Computed values

ordered Ba₂Sb₀.₅As₀.₅ (Cmcm, No. 63)
functional: r2SCAN
average distance between Sb and its 9 nearest neighbours: 3.652 Å